Simulation summary

At the r2SCAN+rVV10 level, PtF₄(110) on a WSe₂(0001) substrate shows a work of separation of 0.393 J/m², a shortest distance across of 2.75 Å and an interface dipole of 3.68 eV.

At the r2SCAN+rVV10 level, P3121 Te(10-10) on Amm2 BaTiO3(100) shows a work of separation of 0.443 J/m², a shortest distance across of 2.04 Å and an interface dipole of 1.99 eV.

At the r2SCAN+rVV10 level, V₃Sb(100) on a cubic La(100) substrate shows a work of separation of 2.47 J/m², a shortest distance across of 2.81 Å and a contact potential of 0.704 eV.

According to r2SCAN+rVV10, NiSi₂(110) on a hexagonal MoTe₂(0001) substrate (remark: this method failed a lab check: work of separation) has a work of separation of 0.416 J/m².